Within RPBE//rev-vdW-DF2, the bond scission of adsorbed BH<sub>2</sub>Br that gives BHBr* and H* on tungsten (110) (remark: not checked against measurements) is found to have a surface reaction energy ΔE, each adsorbate in its own cell of -0.12 eV.

Within r²SCAN, polar o-HfO<sub>2</sub> with 6.25% of the cations replaced by Ce (relaxed lattice parameters and positions (zero stress), one Hf<sub>30</sub>Ce<sub>2</sub>O<sub>64</sub> SQS, no configurational averaging) (remark: not checked against measurements) is found to have an average high-frequency dielectric constant ε<sub>∞</sub> of 4.86.

the gas-phase ion-pair formation e⁻ + TeMe(CF3) → Te(CF3)⁻ + CH3⁺ + e⁻ was studied in ωB97M-V//ωB97X-D3(BJ) (remark: not checked against measurements), where its 0 K thermochemical limit for the reaction equals 9.46 eV.

An O atom (bonded to 2 In and 2 Ga; 3.03 Å from the defect) at an O vacancy holding two H (charge 0; as two H on metals; the missing O was bonded to 2 In, 1 Ga and 1 Zn; nearest metals Ga at 2.1 Å, In at 2.2 Å, Zn at 2.3 Å, In at 2.5 Å and Zn at 3.2 Å) in amorphous InGaZnO4 was studied in r²SCAN (remark: such values missed their lab check; a learned potential made the glass), where its ¹⁷O NMR quadrupolar coupling parameter C_Q equals -2.32 MHz and its electric field gradient asymmetry parameter equals 0.33.